Computed values

clean Cu(111), ordered monolayer of the phosphonic acid C10H6F17O3P (R-PO(OH)2 → RPO3H* + ½ H2, R = 1H,1H,2H,2H-perfluorodecyl) by optB88-vdW on rev-vdW-DF2 geometries (remark: this kind of calculation missed its lab check) -> energetically most favorable coverage on a per-molecule basis (out of 2.6, 3.04 and 3.64) 3.64 molecules/nm²
hydroxylated α-Al2O3(0001), with 15.3 bridging OH per nm², ordered monolayer of the silanetriol C10H7F17O3Si (O-H* + R-Si(OH)3 → O-Si(OH)2R* + H2O, R = 1H,1H,2H,2H-perfluorodecyl) by rev-vdW-DF2 (remark: this kind of calculation missed its lab check; the silanes aren't cross-linked) -> grafting density that minimizes the energy per molecule (candidates 2.56 and 3.41) 2.56 molecules/nm²